First-principles data

When orthorhombic ordered Cd₀.₅Mg₀.₅Se₀.₅Te₀.₅ (I2₁2₁2₁) is calculated with PET-MAD-S 1.6+D3(BJ) (machine-learned potential), the shear modulus (Hill average) is 14.60 GPa, the Young's modulus (Hill average) is 39.37 GPa, the Poisson's ratio (Hill average) is 0.348, the longitudinal speed of sound in a polycrystal is 3.651 km/s, the transverse speed of sound in a polycrystal is 1.761 km/s and the elastic Debye temperature is 189.1 K.
We ran PET-OMat-S (machine-learned potential) on orthorhombic RhIrMoV (Pmmm) and found that its shear modulus (Hill average) is 126.3 GPa, its Young's modulus (Hill average) is 325.3 GPa, its Poisson's ratio (Hill average) is 0.287, its longitudinal speed of sound in a polycrystal is 5.748 km/s, its transverse speed of sound in a polycrystal is 3.141 km/s and its elastic Debye temperature is 429.4 K.
When orthorhombic MgO (magnesium oxide) (Cmc2₁) is calculated with r2SCAN, the shear modulus (Hill average) is 48.01 GPa, the Young's modulus (Hill average) is 127.6 GPa, the highest zone-centre vibration of the computed cell is 562.0 cm⁻¹, the Poisson's ratio (Hill average) is 0.329, the longitudinal speed of sound in a polycrystal is 8.122 km/s and the transverse speed of sound in a polycrystal is 4.103 km/s. Measurements on MgO (Fm-3m) find a Young's modulus of 310 GPa (ceramic, 298 K). Measurements on MgO (cubic, Fm-3m) find a Poisson's ratio of 0.18. Measurements on MgO (periclase, Fm-3m) find a shear modulus of 130.3 GPa (298 K, isotropic average) and a longitudinal speed of sound of 9.68 km/s. Measurements on MgO (rock salt, Fm-3m) find a transverse speed of sound of 6.014 km/s (300 K, Hill average of single-crystal constants, ultrasonic pulse).
When tetragonal NbZrAs (I4/mmm) is calculated with PET-OMat-S (machine-learned potential), the shear modulus (Hill average) is 47.78 GPa, the Young's modulus (Hill average) is 129.6 GPa, the elastic constant C11 is 171.2 GPa, the elastic constant C12 is 156.4 GPa, the elastic constant C13 is 106.0 GPa and the elastic constant C33 is 275.2 GPa.
When SrCa3Sn2O8 (Pm) is calculated with HSE06, the shear modulus (Hill average) is 65.57 GPa, the Young's modulus (Hill average) is 167.8 GPa, the highest zone-centre vibration of the computed cell is 628.0 cm⁻¹, the energy of mixing from Ca2SnO4 and Sr2SnO4 in the Pbam structure is 6.400 meV/atom, the Poisson's ratio (Hill average) is 0.279 and the longitudinal speed of sound in a polycrystal is 6.509 km/s.
We ran SevenNet-l3i5+D3(BJ) (machine-learned potential) on monoclinic ordered BeZnTe₀.₅S₁.₅ (Pm) and found that its shear modulus (Hill average) is 33.67 GPa, its Young's modulus (Hill average) is 87.15 GPa, its highest zone-centre vibration of the computed cell is 521.4 cm⁻¹, its energy of mixing from BeZnTe2 and BeZnS2 in the Pmn21 structure is 57.15 meV/atom, its Poisson's ratio (Hill average) is 0.294 and its longitudinal speed of sound in a polycrystal is 5.268 km/s.
We ran PET-OMat-S (machine-learned potential) on tetragonal AgNi₃Mn₂ (P4/mmm) and found that its shear modulus (Hill average) is 40.58 GPa, its Young's modulus (Hill average) is 111.1 GPa, its elastic constant C11 is 156.4 GPa, its elastic constant C12 is 141.1 GPa, its elastic constant C13 is 130.5 GPa and its elastic constant C33 is 151.5 GPa.
When tetragonal Y₂InSc₂N₅ (I4mm) is calculated with PET-OMAD-S (machine-learned potential), the shear modulus (Hill average) is 113.7 GPa, the Young's modulus (Hill average) is 278.8 GPa, the elastic constant C11 is 331.9 GPa, the elastic constant C12 is 79.06 GPa, the elastic constant C13 is 104.9 GPa and the elastic constant C33 is 287.6 GPa.
When monoclinic Zn₂CdSSe₂ (Cm) is calculated with Stillinger-Weber (force field), the shear modulus (Hill average) is 33.41 GPa, the Young's modulus (Hill average) is 86.50 GPa, the Poisson's ratio (Hill average) is 0.294, the longitudinal speed of sound in a polycrystal is 4.727 km/s, the transverse speed of sound in a polycrystal is 2.551 km/s and the elastic Debye temperature is 296.6 K.
We ran PBEsol on AuInS2 (R-3m) and found that its shear modulus (Hill average) is 14.63 GPa, its Young's modulus (Hill average) is 40.89 GPa, its elastic constant C11 is 74.68 GPa, its elastic constant C12 is 36.38 GPa and its elastic constant C13 is 57.37 GPa.
When rhombohedral CdLi₄N₂ (R3̄m) is calculated with PET-OMat-S (machine-learned potential), the shear modulus (Hill average) is 42.65 GPa, the Young's modulus (Hill average) is 104.2 GPa, the elastic constant C11 is 116.8 GPa, the elastic constant C12 is 24.75 GPa, the elastic constant C13 is 22.23 GPa and the elastic constant C33 is 206.0 GPa.
We ran PET-OMat-S (machine-learned potential) on tetragonal IrTa₂ (I4/mcm) and found that its shear modulus (Hill average) is 70.35 GPa, its Young's modulus (Hill average) is 191.8 GPa, its elastic constant C11 is 329.9 GPa, its elastic constant C12 is 228.6 GPa, its elastic constant C13 is 137.7 GPa and its elastic constant C33 is 440.1 GPa.
We ran PET-MAD-S 1.6 (machine-learned potential) on monoclinic AuAgCuNa₃C₆ (Cm) and found that its shear modulus (Hill average) is 22.31 GPa, its Young's modulus (Hill average) is 57.68 GPa, its highest zone-centre vibration of the computed cell is 2001 cm⁻¹, its energy of mixing from Na3Ag2AuC6 and Na3Cu2AuC6 in the C2/m structure is 0.777 meV/atom, its Poisson's ratio (Hill average) is 0.293 and its longitudinal speed of sound in a polycrystal is 4.370 km/s.
We ran PET-MAD-S 1.6 (machine-learned potential) on cubic MgSnF₆ (magnesium hexafluorostannate) (Fm3̄m) and found that its shear modulus (Hill average) is 40.33 GPa, its Young's modulus (Hill average) is 103.7 GPa, its elastic constant C11 is 197.2 GPa, its elastic constant C12 is 22.54 GPa, its elastic constant C44 is 22.62 GPa and its Poisson's ratio (Hill average) is 0.286.
When orthorhombic Ir₂LaBaGe₆ (Amm2) is calculated with MACE-MPA-0 (machine-learned potential), the shear modulus (Hill average) is 43.52 GPa, the Young's modulus (Hill average) is 113.0 GPa, the Poisson's ratio (Hill average) is 0.298, the longitudinal speed of sound in a polycrystal is 4.183 km/s, the transverse speed of sound in a polycrystal is 2.242 km/s and the elastic Debye temperature is 270.1 K.
We ran MACE-MPA-0 (machine-learned potential) on Cs3NbSe3Te (R3m) and found that its shear modulus (Hill average) is 4.21 GPa, its Young's modulus (Hill average) is 11.36 GPa, its elastic constant C11 is 14.09 GPa, its elastic constant C12 is 9.96 GPa, its elastic constant C13 is 11.78 GPa and its elastic constant C33 is 20.96 GPa.
We ran PBEsol on monoclinic InTl₂K₃O₆ (C2/m) and found that its shear modulus (Hill average) is 39.56 GPa, its Young's modulus (Hill average) is 102.9 GPa, its Poisson's ratio (Hill average) is 0.301, its longitudinal speed of sound in a polycrystal is 4.545 km/s and its transverse speed of sound in a polycrystal is 2.426 km/s.
We ran rVV10 on triclinic ReLi₂Br₂Cl₄ (P1̄) (remark: not the ground state) and found that its shear modulus (Hill average) is 9.81 GPa, its Young's modulus (Hill average) is 25.19 GPa, its highest zone-centre vibration of the computed cell is 309.9 cm⁻¹, its largest spin moment on one atom is 2.009 μB, its energy of mixing from Li2ReCl6 and Li2ReBr6 in the R-3 structure is 3.004 meV/atom and its Poisson's ratio (Hill average) is 0.284.
When orthorhombic Zn₃Se₂Te (Imm2) is calculated with Stillinger-Weber (force field), the shear modulus (Hill average) is 33.11 GPa, the Young's modulus (Hill average) is 86.53 GPa, the Poisson's ratio (Hill average) is 0.307, the longitudinal speed of sound in a polycrystal is 4.695 km/s, the transverse speed of sound in a polycrystal is 2.479 km/s and the elastic Debye temperature is 283.1 K.
We ran PBEsol on rhombohedral ordered Sn₀.₁Si₀.₉ (R3m) and found that its shear modulus (Hill average) is 47.92 GPa, its Young's modulus (Hill average) is 120.8 GPa, its elastic constant C11 is 149.2 GPa, its elastic constant C12 is 55.83 GPa, its elastic constant C13 is 43.72 GPa and its elastic constant C33 is 173.0 GPa.
When monoclinic Sn₃Ge₃S₄Te₂ (Cm) is calculated with PET-OMAD-S (machine-learned potential), the shear modulus (Hill average) is 18.39 GPa, the Young's modulus (Hill average) is 47.59 GPa, the highest zone-centre vibration of the computed cell is 236.5 cm⁻¹, the Poisson's ratio (Hill average) is 0.293, the longitudinal speed of sound in a polycrystal is 3.385 km/s and the transverse speed of sound in a polycrystal is 1.830 km/s.
When tetragonal CrTa₅ (P4/mmm) is calculated with MACE-MPA-0 (machine-learned potential), the shear modulus (Hill average) is 55.74 GPa, the Young's modulus (Hill average) is 154.3 GPa, the elastic constant C11 is 319.6 GPa, the elastic constant C12 is 196.7 GPa, the elastic constant C13 is 169.5 GPa and the elastic constant C33 is 296.9 GPa.
We ran r2SCAN on tetragonal ordered InP₀.₂₅As₀.₅Sb₀.₂₅ (I4̄) and found that its shear modulus (Hill average) is 28.19 GPa, its Young's modulus (Hill average) is 72.39 GPa, its elastic constant C11 is 80.71 GPa, its elastic constant C12 is 43.32 GPa and its elastic constant C13 is 43.49 GPa.
We ran PET-MAD-S 1.6 (machine-learned potential) on tetragonal Cu₂AgSbTe₄ (I4̄2m) and found that its shear modulus (Hill average) is 9.47 GPa, its Young's modulus (Hill average) is 26.59 GPa, its elastic constant C11 is 53.62 GPa, its elastic constant C12 is 43.77 GPa, its elastic constant C13 is 40.55 GPa and its elastic constant C33 is 54.32 GPa.
We ran rVV10 on triclinic SbPO₂F₆ (P1̄) and found that its shear modulus (Hill average) is 6.79 GPa, its Young's modulus (Hill average) is 17.63 GPa and its Poisson's ratio (Hill average) is 0.297.
We ran HSE06 on L12 AgCu3 (Pm-3m) and found that its shear modulus (Hill average) is 41.42 GPa, its Young's modulus (Hill average) is 110.8 GPa, its elastic constant C11 is 141.8 GPa, its elastic constant C12 is 99.38 GPa, its elastic constant C44 is 64.70 GPa and its Poisson's ratio (Hill average) is 0.337.
When monoclinic NbW₂TiC₂ (Pm) is calculated with MACE-MPA-0 (machine-learned potential), the shear modulus (Hill average) is 98.60 GPa, the Young's modulus (Hill average) is 264.4 GPa, the Poisson's ratio (Hill average) is 0.341, the longitudinal speed of sound in a polycrystal is 5.967 km/s, the transverse speed of sound in a polycrystal is 2.933 km/s and the elastic Debye temperature is 418.6 K.
We ran PBEsol on In3Al3Sb2As4 (P3m1) and found that its shear modulus (Hill average) is 28.08 GPa, its Young's modulus (Hill average) is 72.14 GPa, its elastic constant C11 is 98.53 GPa, its elastic constant C12 is 38.91 GPa, its elastic constant C13 is 30.53 GPa and its elastic constant C33 is 105.1 GPa.
When TiNi4Pt (F-43m) is calculated with SevenNet-l3i5 (machine-learned potential), the shear modulus (Hill average) is 86.31 GPa, the Young's modulus (Hill average) is 229.9 GPa, the elastic constant C11 is 324.1 GPa, the elastic constant C12 is 179.9 GPa, the elastic constant C44 is 97.36 GPa and the Poisson's ratio (Hill average) is 0.332.
When orthorhombic ordered Cs₀.₇₅K₀.₂₅I (Cmmm) is calculated with PBEsol, the shear modulus (Hill average) is 4.71 GPa, the Young's modulus (Hill average) is 12.28 GPa, the highest zone-centre vibration of the computed cell is 89.12 cm⁻¹, the Poisson's ratio (Hill average) is 0.303, the longitudinal speed of sound in a polycrystal is 2.115 km/s and the transverse speed of sound in a polycrystal is 1.124 km/s.
When cubic CuPF₆ (copper(I) hexafluorophosphate) (Fm3̄m) is calculated with optB88-vdW, the shear modulus (Hill average) is 7.35 GPa, the Young's modulus (Hill average) is 20.85 GPa, the elastic constant C11 is 66.07 GPa, the elastic constant C12 is 31.04 GPa and the elastic constant C44 is 3.74 GPa.
We ran PET-OMAD-S (machine-learned potential) on tetragonal ordered In₀.₅Ga₀.₅Sb (P4/nmm) (remark: doubtful: the cell is unstable against strain in DFT) and found that its shear modulus (Hill average) is 16.07 GPa, its Young's modulus (Hill average) is 43.23 GPa, its elastic constant C11 is 61.05 GPa, its elastic constant C12 is 42.21 GPa, its elastic constant C13 is 31.79 GPa and its elastic constant C33 is 85.57 GPa.